The reaction Si-F + H2O → Si-OH + HF of one molecule with one Si-F bond in fluorinated silicate glass (SiOF) containing 7 at.% F (Si₃₆F₈O₆₈ cell) (at one 1.58 Å bond picked as typical, with the attacked Si bonded to F at 1.58, O at 1.60, O at 1.60 and O at 1.63 Å, and the leaving F to 1 Si, with the molecule beside it, before it reacts) was studied in r²SCAN+rVV10 (remark: the glass is a bond-switching model), where its r(Si_attacked–F_leaving) equals 1.59 Å, its Si–O distance (attacked atom to the molecule's O) equals 4.00 Å, its O–H distance (O from the molecule, H the transferred atom) equals 0.97 Å and its F···H distance (leaving atom to transferred atom) equals 3.33 Å.